orthorhombic Mn₃N (space group Pmma), (001) facet, slab: large / r²SCAN / adsorption energy of C by r2SCAN 1.34 eV / adsorption energy of O by r2SCAN -1.33 eV / adsorption energy of C less that of O by r2SCAN 2.67 eV